| compound | symmetry | system | theory | result |
|---|---|---|---|---|
| MoTaS4 | P-6m2 | neutral H in an interstitial position, pure-element reservoirs, 24-atom supercell | PBE+D3(BJ) | defect formation energy 0.0 eV |
| In2SeS(100) slab | Pmn2_1 | 8.2 Å thick film | PET-OMat-S (machine-learned potential) | surface energy 0.4 J/m2 |
| BaSrCa8 | P4/m | - | DFT (PBEsol) | density of states within about 0.2 eV of the Fermi level 1.273 states/eV per atom |
| Ga2Al5 | R-3m | neutral Ga-site vacancy, cell size N_atoms = 28 | DFT (PBE) | mean outward shift of the defect site's first shell of neighbours -0.035 Å; largest shift of a host atom 0.072 Å |